Calculated properties

formula, space group, case, functional, remark, result
Al7 Au3 Ca1(10-11) surface, #167, AuAl termination above Ca, r²SCAN, -, workfunction 3.85 eV
monoclinic ZrO2, P21/c, Ga on Zr's site, r2SCAN with HSE06 band edges, further charges may be stable, (-1/+1) transition level above the valence band 1.01 eV; (-1/+1) transition level below the conduction band 4.20 eV
Cd1 S1 Se4 Zn4, #44, "Co replacing Zn (Co_Zn), 4d (0, 0.4, 0.02), growth limit minimizing the defect's ΔH_f", r2SCAN with HSE06 band edges, -, defect formation energy E^f for a mid-gap Fermi level 0.13 eV
MgGe(PO4)2, C2/m, "(001) surface, ending in half a plane of Ge over O", r²SCAN, -, depth of empty surface states below the conduction band minimum 1.40 eV; mean of the two principal surface stresses (tension positive) -1.9 N/m